| compound | symmetry | method | result |
|---|---|---|---|
| NiPt(BO₃)₂ | R-3 | HSE06 hybrid DFT | calculated band gap 3.90 eV |
| Rb4RuO4 | I4/m | r2SCAN meta-GGA | volume 20.8 Å³ per atom |
| TiCoPdAl | F-43m | r2SCAN meta-GGA | elastic constant (C11) 235 GPa; elastic constant (C12) 135 GPa; elastic constant (C44) 112 GPa |
| CoGe₁₃Si₁₇P | Pm | r2SCAN meta-GGA | volume 20.7 Å³ per atom |
| LaRhPt | Imma | r2SCAN meta-GGA | nearest neighbours (Pt–Pt) 2.72 Å; nearest neighbours (Rh–Pt) 2.73 Å; nearest neighbours (La–Rh) 3.20 Å |
| Gd₂Co₁₂P₇ | P-6 | r2SCAN meta-GGA | nearest neighbours (Co–P) 2.11 Å; nearest neighbours (Gd–P) 2.82 Å |
| Ca₃Au₂Sn₄ | C2/m | r2SCAN meta-GGA | mean Bader charge (Ca) 1.39 e; mean Bader charge (Au) -1.27 e; mean Bader charge (Sn) -0.40 e |
| SrRhZn | P4/nmm | r2SCAN meta-GGA | plasma frequency 3.94 eV; rms Fermi velocity 6.13 ×10⁵ m/s; resistivity times mean free path 19.9 ×10⁻¹⁶ Ω m²; lowest plasma frequency 3.18 eV; highest plasma frequency 4.27 eV; resistivity times mean free path along best axis 17.0 ×10⁻¹⁶ Ω m² |